Computed values

DFT-HSE06 gives a pair made of oxygen replacing nitrogen and zirconium replacing aluminum in wurtzite aluminum nitride (charge state 0, S = 1, approximately Cs symmetry) (remark: the ground state is unsure) a net spin on all the Al atoms of 0.44 electrons, a net spin on all the N atoms of 0.38 electrons, a net spin on all the O atoms of 0.12 electrons and a net spin on all the Zr atoms of 1.06 electrons.